an unsupported 8-cation-layer (101) slab cleaved from ferroelectric o-ZrO₂ (Pca21) (c as the polar axis, each termination takes up 1 HCl per cell of area 37 Å², terminations named for their as-cleaved polarity) was studied in r2SCAN+rVV10 (remark: not checked against measurements; the film left that phase as it relaxed, and what it became depends on the search), where its d_avg(OH–cation) for 2-fold coordination at the negative polar surface equals 2.18 angstrom and its mean atoms-in-molecules (AIM) charge of OH shared by 2 cations on the negatively poled face equals -0.70 e.